According to rev-vdW-DF2, orthorhombic SiSe2 in Ibam (+1% biaxial strain in the (100) plane, other dimensions held) has an effective mass of electrons of 0.60 m₀.

According to MS2, Ga₄B₂N₃Sb₃ in Cm has a calculated band gap of 0.00 eV.

At the PBE+U level, Li₈SnO₆ (octalithium stannate) in R3̄ shows an effective mass of electrons of 0.58 m₀.

According to DFT (PBE), Ca₂BiNbO₆ in P4/mmm (remark: doubtful) has a density of states within about 0.2 eV of the Fermi energy of 0.131 states/eV per atom.

In the lab, TiO2 (TiO2(B)) shows a band gap of 3.0 eV (n-type). At the LAK level, TiO₂ (titanium dioxide) in Fm3̄m (cell parameters taken from HfO₂) shows a calculated band gap of 1.43 eV.

According to DFT (PBE), CoPdAgIn in F-43m (at 4 GPa) has a density of states at the Fermi level of 2.003 states/eV per atom, an average electron speed at the Fermi level of 1.495 10⁵ m/s, a spin polarisation near the Fermi level of -82.33 % and a highest spin magnetic moment among all atomic sites of 1.664 μB.

According to DFT (PBEsol), Ag₂ZnC₄N₄S₄ in C2/c (uniaxial strain ε = +1.5% along [100]) (remark: doubtful) has a hole conductivity effective mass (directional harmonic mean) of 3.944 m₀.

According to r2SCAN meta-GGA, VPt₂Si₃ in Pmc2₁ (biaxially strained by +3% in the (001) plane, cell otherwise fixed) has a density of states within about 0.4 eV of the Fermi energy of 0.343 states/eV per atom, a strain energy of 32.35 meV per atom and an average in-plane normal stress (+ tensile, − compressive) of 11.22 GPa.

At the DFT (PBEsol) level, anti-CdCl2-type Cs2O in R-3m (at 6 GPa) shows a hole conductivity effective mass (directional harmonic mean) of 0.992 m₀.

At the MACE-MPA-0 (machine-learned potential) level, SrPbTiSnO₆ in Pmm2 (+1.5% isotropic strain within the (001) plane) shows an average volume per atom of 13.7 Å³ per atom.

At the HSE06@PBE level, InAlS₃ in R3̄c shows a calculated band gap of 2.01 eV.

According to DFT-LDA, Mg₂TiGeO₆ in R3 (-1% isotropic strain within the (0001) plane) has a strain energy of 2.917 meV per atom and an average in-plane normal stress (+ tensile, − compressive) of -4.488 GPa.

According to rSCAN, LaYAl₂O₆ in I4̄2m has an effective mass of electrons of 0.64 m₀.

At the rSCAN level, InAsO₄ (indium arsenate) in Cmcm shows a hole conductivity effective mass (directional harmonic mean) of 1.642 m₀.

According to DFT (PBE), ordered Hf₀.₅Zr₀.₅N in C2/m (uniaxial strain ε = -2.4% along [010]) has an average volume per atom of 11.8 Å³ per atom.

According to DFT (PBE), BAl2PAs2 in Imm2 has a B0 of 86 GPa.

When Si3N4 (amorphous) is measured, the electron mass is 0.5 m_e (film, approximate value). According to PBE+D3(BJ), alpha-silicon nitride in P31c (biaxially strained by +1% in the (0001) plane, cell otherwise fixed) has an effective mass of electrons of 0.74 m₀.

According to rigid-ion Morse (force field), ordered Mg₀.₄Zn₀.₆O in R3m has an average volume per atom of 11.8 Å³ per atom.

At the r2SCAN meta-GGA level, NiZnInSn in P3m1 (remark: doubtful: it includes the strain energy of another functional's geometry) shows a ΔEf of -0.11 eV per atom.

At the PET-OMAD-S (machine-learned potential) level, ZrNbN₂ in I4₁/amd (+2% isotropic strain within the (001) plane) shows a strain energy of 16.15 meV per atom and an average in-plane normal stress (+ tensile, − compressive) of 11.16 GPa.

At the DFT (PBEsol) level, a sheet of MoSe2 (+1% biaxial strain in its plane) shows a strain energy of 2.423 meV per atom and a mean in-plane stress (σxx + σyy)/2 (negative in compression) of 1.387 N/m.

According to DFT (PBE), Ga₅ScN₆ in P3m1 has a ρ of 5.403 g/cm3, an avg. NN distance rNN of 1.983 Å, a cell length a of 3.264 Å, a unit cell dimension c of 15.91 Å and a mean bond length between the Sc site and its 4 nearest neighbours of 2.058 Å.

At the DFT (PBEsol) level, ordered Ta₀.₆Nb₀.₄Ru in P4/mmm (-3% isotropic strain within the (110) plane) shows an out-of-plane strain normal to (110) of 3.699 %.

At the PET-OMAD-S (machine-learned potential) level, Pb₂NCl in R3̄m shows a single-crystal elastic constant C44 of 31.06 GPa, a ν_VRH of 0.328, a vL (polycrystal) of 3.170 km s⁻¹, a polycrystalline transverse sound velocity of 1.606 km s⁻¹ and a Debye temperature ΘD from the average sound velocity of 191.1 K.